First-principles data

atomic S adsorbed on α-quartz SiO2(0001) with 9.7 geminal silanols per nm², coverage 0.70 per nm², reacted: SOH (with OH from the surface, on Si) by r²SCAN+rVV10 (remark: this method missed its lab check; other products may be lower) → reaction energy for chemisorption from the gas, with reaction at the surface (negative = exothermic) -1.13 eV
GeH4 on clean Ir(111), coverage 0.98 per nm², reacted: split into GeH (on Ir) and 3 × H (on Ir), 3 Ge-H bonds opened by RPBE (remark: the same calculation in r2SCAN+rVV10 missed its lab check) → reaction energy for chemisorption from the gas, with reaction at the surface (negative = exothermic) -2.37 eV
SiMe3F adsorbed on hydroxylated monoclinic HfO2(-111), with 2.3 terminal OH and 2.3 bridging OH per nm², coverage 0.76 per nm², reacted: split into SiC3H9 (on O) and F (on Hf), 1 Si-F bond opened by ωB97M-V//r²SCAN+rVV10 (remark: not checked against measurements; other products may be lower) → reaction energy for chemisorption from the gas, with reaction at the surface (negative = exothermic) -1.51 eV
GeCl4 adsorbed on bare W(110), coverage 0.88 per nm², reacted: split into GeCl (on W) and 3 × Cl (on W), 3 Ge-Cl bonds opened by r²SCAN+rVV10 (remark: this method missed its lab check) → reaction energy for chemisorption from the gas, with reaction at the surface (negative = exothermic) -7.05 eV